Simulation summary

When a P substitutional on Si (P_Si) (site 4 of 5) in Ge7Si5 (P3m1, no. 156) (1 in 15) is calculated with HSE03, the largest spin moment on one atom is 0.046 μB.

We ran PBEsol on the (110) surface of zinc-blende AlP (F-43m) (13.6 Å film) and found that its ionization energy is 5.72 eV.

We ran SCAN on a sheet of Ga6SeS5 (remark: doubtful: it includes the strain energy of another functional's geometry) and found that its energy of mixing from GaSe and GaS as such sheets is 1.757 meV/atom.

We ran PBEsol0 on neutral antisite Bi on the S sublattice (Bi_S) (next to 3 Bi, 2 In and 1 Sb) in a sheet of Bi2InSbS2Te4 (20-atom cell) (remark: doubtful) and found that its calculated widest gap near the Fermi level is 0.415 eV, its net spin moment of the cell is 0.500 μB and its largest spin moment on one atom is 0.076 μB.

We ran HSE06@PBE on In3GaAl2As6 (Pm, no. 6) and found that its calculated band gap is 0.99 eV.

When a sheet of BiSbSeTe2 (Pm) (1 layer) is calculated with r2SCAN, the electron effective mass is 0.13 electron masses.

We ran PET-OMat-S (machine-learned potential) on the neutral Se vacancy (V_Se) in Zn4S3Se (P3m1, no. 156) (32-atom cell, from the pure elements) and found that its formation energy is 3.31 eV.

We ran vdW-DF-C09 on the (11-20) face of Ga2NP (P3m1, no. 156) (3.5 Å film) and found that its electron affinity is 3.15 eV.